Relaxed structures from a DFT study of Y on Sb's site in BiSbTe3 (P2/m)

They can include metastable forms and reference structures, such as a clean host or a free molecule. Learned potentials proposed many of the starting structures, and made any amorphous part.

A periodic cell (Bi10Sb9Te30Y), relaxed in r2SCAN+rVV10 with forces of up to 0.13 eV/Å left:
50
Lattice="-7.5259 8.6777 0.0044 5.0161 4.3389 10.3884 2.5098 8.6777 -10.3928" pbc="T T T"
Te -5.011 17.348 -10.378
Sb 1.282 10.859 -8.404
Bi -2.534 13.019 -8.408
Te 0.092 8.674 -6.682
Te 0.08 13.009 -6.733
Te 3.729 10.854 -6.634
Te -3.781 15.177 -6.629
Te -1.208 6.508 -3.783
Te -1.188 15.173 -3.762
Te 2.406 8.655 -3.71
Te -1.215 10.833 -3.724
Te -5.104 13.007 -3.689
Te 2.443 13.055 -3.656
Bi -2.507 8.668 -2.06
Bi 5.024 13.013 -2.062
Bi -2.523 17.322 -2.071
Sb 1.26 6.51 -2.038
Sb -6.288 10.831 -1.998
Bi -2.497 12.993 -2.05
Sb 1.275 15.175 -2.004
Y 1.258 10.84 -1.898
Te -0.005 4.332 -0.006
Te -3.762 6.508 -0.003
Te 3.743 6.511 -0.016
Te 0.003 8.7 -0.034
Te -3.75 10.841 -0.005
Te 3.761 10.859 -0.032
Te 0.041 12.99 -0.024
Te 3.774 15.181 -0.009
Te -0.008 17.352 -0.001
Bi 2.502 4.353 2.016
Sb -1.255 6.482 2.011
Bi -5.02 8.695 2.024
Bi 2.509 8.678 2.033
Sb -1.232 10.847 1.994
Sb 6.34 10.867 2.036
Bi 2.507 13.029 2.043
Sb -1.26 15.221 2.012
Te 1.239 6.519 3.74
Te -2.405 8.662 3.68
Te 5.101 8.659 3.7
Te -2.416 12.989 3.679
Te 1.183 15.191 3.72
Te 1.224 10.843 3.759
Te 3.815 6.516 6.618
Te -3.732 10.838 6.622
Te -0.09 8.705 6.708
Te -0.109 13.021 6.701
Bi 2.526 8.669 8.348
Sb -1.282 10.835 8.399

A periodic cell (Bi10Sb9Te30Y, charge +2), relaxed in r2SCAN+rVV10:
50
Lattice="-7.5259 8.6777 0.0044 5.0161 4.3389 10.3884 2.5098 8.6777 -10.3928" pbc="T T T"
Bi -2.483 13.011 -8.384
Sb 1.255 10.817 -8.339
Te 0.09 8.715 -6.642
Te 0.082 12.946 -6.634
Te -3.774 15.238 -6.602
Te -1.211 6.491 -3.792
Te 2.571 9.475 -3.82
Te 2.543 12.322 -3.787
Te -1.233 10.86 -3.655
Te -5.142 12.962 -3.701
Te -1.237 15.229 -3.746
Bi -2.497 8.648 -2.066
Sb -6.281 10.743 -2.053
Bi 5.098 12.919 -2.08
Bi -2.562 13.052 -2.051
Bi -2.489 17.449 -2.081
Sb 1.144 6.296 -1.949
Sb 1.159 15.373 -1.876
Y 1.051 10.853 -1.551
Te 0.034 4.364 -0.14
Te -3.76 10.835 -0.05
Te 0.044 17.331 -0.091
Te -3.714 6.421 -0.028
Te 3.753 6.604 -0.05
Te 3.76 15.182 -0.04
Te -0.003 21.636 -0.014
Te -0.056 8.592 0.053
Te 3.745 10.862 0.055
Te -0.053 13.109 0.075
Bi 2.554 4.408 1.886
Bi -4.969 8.634 1.89
Sb -1.275 10.839 2.045
Bi 2.422 13.041 2.035
Sb -1.251 6.46 2.103
Bi 2.493 8.679 2.078
Sb -1.31 15.258 2.116
Sb 6.315 10.927 2.171
Te 1.331 2.165 3.51
Te -2.432 8.629 3.697
Te -2.47 13.013 3.687
Te 1.22 6.439 3.78
Te 5.053 8.709 3.782
Te 1.198 10.867 3.779
Te 1.166 15.216 3.754
Te 3.778 6.445 6.568
Te -3.576 10.858 6.615
Te -0.055 13.012 6.632
Te -0.116 8.679 6.662
Bi 2.462 8.601 8.267
Sb -1.167 10.888 8.381

A periodic cell (Bi20Sb19Te60Y), relaxed in r2SCAN+rVV10:
100
Lattice="10.0357 4.3389 -10.3972 -2.5098 13.0166 10.3928 12.5419 4.3389 10.384" pbc="T T T"
Te 7.595 4.345 -6.712
Te 11.224 6.516 -6.645
Te 6.309 6.507 -3.771
Te 13.869 6.503 -3.787
Te 9.984 4.3 -3.691
Te 9.981 8.711 -3.693
Bi 5.027 4.358 -2.067
Bi 12.554 8.693 -2.072
Sb 16.294 6.504 -2.013
Sb 8.79 10.854 -2.041
Y 8.769 6.509 -1.901
Te 3.765 2.17 -0.007
Te 7.54 4.362 -0.039
Te 3.766 6.511 -0.016
Te 11.263 6.505 -0.046
Te 7.537 8.653 -0.04
Te 15.058 8.677 -0.02
Te 11.285 10.841 -0.039
Te 7.522 13.028 -0.011
Bi 2.492 4.344 2.016
Bi 10.029 4.334 2.025
Sb 6.28 6.512 1.996
Sb 13.86 6.515 2.025
Bi 2.495 8.681 2.007
Bi 10.03 8.684 2.016
Bi 17.557 8.689 1.998
Sb 6.268 10.891 2.024
Sb 13.819 10.856 1.965
Sb 21.334 10.852 1.989
Bi 10.032 13.021 1.995
Bi 17.553 13.017 2.02
Sb 6.3 15.196 1.969
Sb 13.822 15.177 1.961
Bi 10.015 17.36 2.01
Te 5.083 4.352 3.683
Te 1.197 6.534 3.731
Te 8.716 6.515 3.743
Te 16.25 6.512 3.742
Te 5.085 8.679 3.678
Te 12.608 8.69 3.675
Te 8.725 10.851 3.737
Te 16.215 10.852 3.721
Te 5.08 13.025 3.681
Te 12.613 13.02 3.663
Te 20.137 13.025 3.685
Te 8.728 15.172 3.719
Te 16.236 15.192 3.736
Te 12.609 17.351 3.684
Te 3.849 6.514 6.624
Te 11.361 6.507 6.62
Te 3.834 10.85 6.623
Te 11.359 10.844 6.618
Te 3.835 15.188 6.613
Te 11.373 15.171 6.619
Te 18.882 15.185 6.592
Te 7.461 4.335 6.685
Te -0.066 8.697 6.689
Te 7.462 8.674 6.685
Te 14.973 8.666 6.685
Te 7.46 12.993 6.687
Te 14.974 13.018 6.68
Te 14.988 17.352 6.68
Bi 10.045 4.339 8.341
Bi 2.523 8.686 8.349
Bi 10.049 8.682 8.34
Bi 10.049 13.014 8.346
Bi 17.572 13.007 8.302
Bi 10.045 17.342 8.314
Bi 17.58 17.351 8.337
Sb 6.268 6.505 8.382
Sb 13.789 6.509 8.38
Sb 6.26 10.846 8.383
Sb 13.785 10.848 8.38
Sb -1.265 10.853 8.391
Bi 2.528 13.028 8.35
Sb 6.279 15.184 8.353
Sb 13.795 15.189 8.381
Te 12.539 4.343 10.385
Te 8.787 6.514 10.383
Te 5.019 8.678 10.382
Te 12.543 8.68 10.377
Te 8.781 10.847 10.379
Te 1.259 10.853 10.375
Te 5.015 13.01 10.387
Te 12.543 13.02 10.374
Te 8.784 15.187 10.376
Te 16.314 15.196 10.37
Te 12.546 17.358 10.377
Te 16.308 19.528 10.366
Sb 11.304 10.85 12.376
Bi 7.516 13.012 12.404
Sb 3.751 15.142 12.419
Sb 11.302 15.186 12.366
Bi 15.037 17.342 12.372
Te 10.104 13.026 14.066
Te 6.21 15.191 14.138
Te 13.732 15.196 14.123
Te 10.1 17.357 14.073
Te 8.851 15.187 17.012
Te 12.478 17.355 17.076

A periodic cell (Bi10Sb9Te30Y), relaxed in HSE06:
50
Lattice="-7.5259 8.6777 0.0044 5.0161 4.3389 10.3884 2.5098 8.6777 -10.3928" pbc="T T T"
Te -5.01 17.351 -10.367
Sb 1.288 10.871 -8.42
Bi -2.534 13.022 -8.43
Te 0.089 13.016 -6.754
Te 0.094 8.683 -6.711
Te 3.714 10.861 -6.671
Te -3.796 15.181 -6.668
Te -1.194 6.506 -3.748
Te 2.433 8.617 -3.684
Te -1.241 10.835 -3.712
Te -5.113 12.998 -3.659
Te -1.173 15.165 -3.729
Te 2.453 13.079 -3.641
Bi -2.506 8.67 -2.056
Bi 5.026 13.011 -2.051
Bi -2.516 17.309 -2.058
Sb 1.264 6.501 -2.032
Sb -6.284 10.823 -1.989
Bi -2.5 12.987 -2.041
Sb 1.277 15.174 -2.001
Y 1.256 10.838 -1.875
Te -0.007 4.326 0.004
Te -3.764 6.504 0.003
Te 3.74 6.511 -0.011
Te 0.007 8.706 -0.041
Te -3.751 10.838 -0.002
Te 3.752 10.856 -0.043
Te 0.036 12.983 -0.036
Te 3.773 15.183 -0.007
Te -0.005 17.358 0.012
Bi 2.503 4.355 2.001
Sb -1.261 6.481 2.016
Bi -5.021 8.703 2.008
Bi 2.502 8.678 2.015
Sb -1.236 10.854 1.99
Sb 6.348 10.886 2.033
Bi 2.508 13.029 2.029
Sb -1.256 15.234 2.018
Te 1.224 6.521 3.706
Te -2.408 8.668 3.655
Te 5.104 8.66 3.667
Te 1.205 10.848 3.721
Te -2.417 12.996 3.653
Te 1.175 15.189 3.691
Te 3.836 6.511 6.658
Te -0.09 8.706 6.735
Te -3.719 10.833 6.661
Te -0.116 13.01 6.73
Bi 2.532 8.668 8.362
Sb -1.281 10.825 8.41

A periodic cell (Bi10Sb9Te30Y, charge +2), relaxed in HSE06 with forces of up to 0.11 eV/Å left:
50
Lattice="-7.5259 8.6777 0.0044 5.0161 4.3389 10.3884 2.5098 8.6777 -10.3928" pbc="T T T"
Bi -2.47 13.003 -8.397
Sb 1.255 10.817 -8.336
Te 0.099 8.723 -6.683
Te 0.088 12.941 -6.659
Te -3.77 15.226 -6.656
Te -1.217 6.47 -3.761
Te 2.594 9.49 -3.813
Te 2.573 12.273 -3.787
Te -5.152 12.948 -3.683
Te -1.246 15.245 -3.702
Te -1.222 10.86 -3.622
Bi -2.492 8.647 -2.064
Bi 5.105 12.908 -2.07
Bi -2.489 17.46 -2.069
Sb -6.281 10.738 -2.049
Bi -2.568 13.045 -2.05
Sb 1.132 6.271 -1.946
Sb 1.151 15.398 -1.866
Y 1.069 10.847 -1.549
Te 0.038 4.378 -0.146
Te 0.05 17.317 -0.093
Te -3.72 6.423 -0.018
Te 3.75 6.604 -0.041
Te -3.76 10.833 -0.045
Te 3.75 15.186 -0.036
Te -0.003 21.641 -0.014
Te -0.061 8.593 0.054
Te 3.734 10.863 0.052
Te -0.049 13.102 0.072
Bi 2.556 4.408 1.883
Bi -4.974 8.645 1.882
Sb -1.271 10.843 2.043
Bi 2.405 13.042 2.015
Sb -1.255 6.472 2.116
Bi 2.497 8.687 2.059
Sb -1.314 15.257 2.124
Sb 6.32 10.933 2.173
Te 1.314 2.172 3.478
Te 1.225 6.454 3.732
Te -2.435 8.636 3.679
Te 1.194 10.872 3.747
Te -2.465 13.015 3.671
Te 1.158 15.209 3.722
Te 5.058 8.712 3.772
Te 3.783 6.439 6.607
Te -0.13 8.7 6.69
Te -3.57 10.858 6.653
Te -0.063 13.009 6.657
Bi 2.45 8.596 8.281
Sb -1.165 10.895 8.391

A periodic cell (Bi10Sb9Te30Y), relaxed in DD-RSH-CAM:
50
Lattice="-7.5259 8.6777 0.0044 5.0161 4.3389 10.3884 2.5098 8.6777 -10.3928" pbc="T T T"
Te -5.008 17.35 -10.373
Sb 1.288 10.868 -8.412
Bi -2.536 13.023 -8.414
Te 0.093 8.682 -6.692
Te 0.083 13.011 -6.732
Te 3.721 10.862 -6.638
Te -3.786 15.18 -6.634
Te -1.206 6.505 -3.78
Te -1.185 15.169 -3.76
Te 2.428 8.627 -3.708
Te -1.235 10.835 -3.738
Te -5.103 13.004 -3.681
Te 2.451 13.072 -3.661
Bi -2.501 8.667 -2.06
Bi 5.03 13.009 -2.059
Bi -2.515 17.317 -2.066
Sb 1.253 6.505 -2.035
Sb -6.289 10.827 -1.994
Bi -2.494 12.99 -2.048
Sb 1.267 15.174 -2.002
Y 1.252 10.838 -1.883
Te -0.005 4.33 -0.002
Te -3.763 6.506 -0.001
Te 3.741 6.51 -0.015
Te 0.002 8.698 -0.032
Te -3.749 10.838 -0.006
Te 3.762 10.857 -0.036
Te 0.035 12.99 -0.026
Te 3.772 15.184 -0.009
Te -0.01 17.355 0.005
Bi 2.499 4.354 2.011
Sb -1.254 6.48 2.015
Bi -5.024 8.699 2.02
Bi 2.503 8.68 2.028
Sb -1.23 10.851 1.992
Sb 6.349 10.877 2.037
Bi 2.504 13.029 2.039
Sb -1.254 15.227 2.017
Te 1.232 6.52 3.737
Te -2.408 8.665 3.672
Te 5.101 8.662 3.689
Te -2.419 12.992 3.673
Te 1.181 15.192 3.72
Te 1.213 10.847 3.754
Te 3.824 6.51 6.625
Te -3.726 10.833 6.626
Te -0.086 8.702 6.711
Te -0.108 13.016 6.709
Bi 2.532 8.668 8.35
Sb -1.286 10.828 8.404

A periodic cell (Bi10Sb9Te30Y, charge +2), relaxed in DD-RSH-CAM:
50
Lattice="-7.5259 8.6777 0.0044 5.0161 4.3389 10.3884 2.5098 8.6777 -10.3928" pbc="T T T"
Bi -2.475 13.005 -8.383
Sb 1.256 10.818 -8.334
Te 0.093 8.723 -6.654
Te 0.087 12.941 -6.636
Te -3.766 15.232 -6.626
Te -1.212 6.48 -3.792
Te 2.575 9.488 -3.823
Te 2.547 12.29 -3.8
Te -5.151 12.959 -3.706
Te -1.241 15.238 -3.733
Te -1.21 10.86 -3.641
Bi -2.497 8.646 -2.076
Sb -6.283 10.746 -2.054
Bi 5.095 12.911 -2.085
Bi -2.564 13.047 -2.059
Bi -2.49 17.454 -2.081
Sb 1.14 6.289 -1.951
Sb 1.159 15.38 -1.875
Y 1.062 10.849 -1.553
Te 0.035 4.37 -0.144
Te 0.046 17.324 -0.093
Te -3.716 6.421 -0.022
Te 3.752 6.604 -0.045
Te -3.759 10.835 -0.048
Te 3.738 10.861 0.05
Te 3.755 15.187 -0.037
Te -0.007 21.64 -0.015
Te -0.061 8.591 0.054
Te -0.049 13.105 0.075
Bi 2.556 4.405 1.89
Bi -4.971 8.643 1.891
Sb -1.269 10.841 2.048
Bi 2.417 13.04 2.03
Sb -1.253 6.464 2.118
Bi 2.498 8.688 2.075
Sb -1.311 15.26 2.123
Sb 6.315 10.929 2.179
Te 1.32 2.168 3.51
Te -2.431 8.632 3.699
Te -2.463 13.013 3.69
Te 1.16 15.209 3.746
Te 1.23 6.449 3.76
Te 5.056 8.707 3.799
Te 1.202 10.87 3.778
Te 3.775 6.44 6.575
Te -3.574 10.859 6.625
Te -0.064 13.013 6.635
Te -0.131 8.691 6.667
Bi 2.456 8.6 8.267
Sb -1.169 10.89 8.385
